* Al2K2Po3Te [Fmm2, no. 42]: PET-MAD-S 1.6 (machine-learned potential) shear modulus (Hill average) 13.48 GPa, Young's modulus (Hill average) 33.09 GPa, highest zone-centre vibration of the computed cell 327.2 cm⁻¹, Poisson's ratio (Hill average) 0.227, longitudinal speed of sound in a polycrystal 2.674 km/s, transverse speed of sound in a polycrystal 1.589 km/s
* YHOSe [P21/m, no. 11], -4.5% biaxial strain in the (001) plane: HSE06 hybrid DFT lattice constant a 5.442 Å, lattice constant b 3.819 Å, lattice constant c 6.609 Å, density 4.820 g/cm³, mean distance to the nearest neighbour 1.748 Å, shortest distance from Se to its first shell of neighbours 2.739 Å
* SnScSbTe4 [R3m, no. 160]: rVV10 bulk modulus 37 GPa
* Sc4S2TeSeH4 [C2/m]: DFT (PBEsol) hole mass (harmonic mean over directions) 0.149 m_e, shear modulus (Hill average) 81.55 GPa, Young's modulus (Hill average) 192.4 GPa, Poisson's ratio (Hill average) 0.180, longitudinal speed of sound in a polycrystal 6.685 km/s
* Ge2ScSbSe5 [R3m, no. 160]: rVV10 shear modulus (Hill average) 15.46 GPa, Young's modulus (Hill average) 40.24 GPa, elastic constant C11 71.06 GPa, elastic constant C12 29.37 GPa, elastic constant C13 21.46 GPa, elastic constant C33 37.08 GPa
* Zn2Pd4La [I4/mmm, no. 139]: r2SCAN meta-GGA volume 17.1 Å³ per atom
* calcium metaniobate [C2/m, no. 12]: HSEsol calculated smallest direct gap 5.322 eV, hole mass (harmonic mean over directions) 1.358 m_e, shear modulus (Hill average) 54.69 GPa, Young's modulus (Hill average) 140.4 GPa, Poisson's ratio (Hill average) 0.283, longitudinal speed of sound in a polycrystal 6.394 km/s
* AuInI2 [C2/m, no. 12], +1% uniaxial strain along [100]: HSE06 hybrid DFT calculated smallest direct gap 1.990 eV, energy relative to the unstrained cell 0.027 meV/atom, uniaxial stress, positive in tension 0.026 GPa
* YLa3Sb4 [Cmmm, no. 65]: MACE-MPA-0 (machine-learned potential) shear modulus (Hill average) 31.44 GPa, Young's modulus (Hill average) 78.30 GPa, Poisson's ratio (Hill average) 0.245, longitudinal speed of sound in a polycrystal 3.917 km/s, transverse speed of sound in a polycrystal 2.275 km/s, elastic Debye temperature 232.2 K
* SrYZn [P4/nmm]: DFT (PBEsol) density of states within about 0.2 eV of the Fermi level 1.231 states/eV per atom, shear modulus (Hill average) 14.40 GPa, Young's modulus (Hill average) 37.37 GPa, elastic constant C11 49.35 GPa, elastic constant C12 18.51 GPa, elastic constant C13 22.98 GPa
* AgYSSe [Cmm2, no. 35]: DFT (PBEsol) energy of formation -1.31 eV per atom
* Sn4CoFe [I422, no. 97]: HSE06 hybrid DFT net moment 0.69 μB per atom